Calculated properties

r2SCAN+rVV10 run on InGa4Sb5 (#82), Pb on the Ga site, 1-in-12 replacement (remark: doubtful: it includes the strain energy of another functional's geometry) finished: substitution energy = 1.3 eV
PBEsol run on Sr2Pt4Zn3Ga (#21), Au on the Zn site (4-fold site), 1-in-9 replacement finished: substitution energy = 0.6 eV
PBEsol run on PbB2Se4 (#97), Bi on the Se site, 1-in-16 replacement finished: substitution energy = 2.5 eV
LAK run on Mg3Pb5S8 (Amm2), Be substituting for Mg (site 1 of 2), 1 in 6 (remark: doubtful: it includes the strain energy of another functional's geometry) finished: substitution energy = 1.5 eV
MS-B86bl run on WRh3 (#194), Cr on the Rh site, 1-in-18 replacement (remark: doubtful: it includes the strain energy of another functional's geometry) finished: substitution energy = 0.5 eV
OFR2 run on NaBa3Ta2O9 (#164), S on the O site (next to 2 Ta), 1-in-18 replacement (remark: doubtful: it includes the strain energy of another functional's geometry) finished: substitution energy = 2.6 eV
HSE06 run on Cu2HgSiS2Te2 (#5), Pb on the Cu site, 1-in-8 replacement (remark: doubtful) finished: substitution energy = 1.4 eV
PBEsol run on 1T-platinum ditelluride, Ga on the Pt site, 1-in-9 replacement finished: substitution energy = 0.7 eV
MACE-MPA-0 (machine-learned potential) run on UPTe (#139), Se on the P site, 1-in-10 replacement finished: substitution energy = -0.2 eV
PBEsol run on CaSb2 (calcium diantimonide) (#70), As on the Sb site (next to 4 Ca and 8 Sb), 1-in-16 replacement finished: substitution energy = 0.1 eV
PBEsol run on B20 nickel monosilicide (#198), Co on the Ni site, 1-in-16 replacement finished: substitution energy = -0.5 eV
PBEsol run on B11 TiAg, Ta on the Ti site, 1-in-16 replacement finished: substitution energy = 0.5 eV
HSE06 run on Zr8C3N4O (#166), Si on the C site, 1-in-6 replacement (remark: doubtful: it includes the strain energy of another functional's geometry) finished: substitution energy = 3.8 eV
rMS-RPBEl run on MoPd6Al (#123), Ta on the Mo site, 1-in-4 replacement (remark: doubtful: it includes the strain energy of another functional's geometry) finished: substitution energy = -2.1 eV
PBEsol run on Mg2SiO4 (magnesium orthosilicate) (#36), Cd on the Mg site (4-fold site), 1-in-20 replacement (remark: doubtful: the cell isn't fully relaxed) finished: substitution energy = 3.9 eV
LDA run on chalcopyrite silver aluminium sulfide, Pd on the Al site, 1-in-8 replacement (remark: doubtful: it includes the strain energy of another functional's geometry) finished: substitution energy = 4.1 eV